## fluorine incorporated in place of oxygen in an amorphous InGaZnO4 network quenched at 3 kelvin per picosecond, O site with d(O–Ga) = 1.85 Å and d(O–Zn) = 2.03, 2.07, 2.09 Å in the defect-free cell
r²SCAN results
remark: a learned potential made the glass; not checked against measurements; one site in one model
(+/−) charge transition level below the CBM: -1.04 eV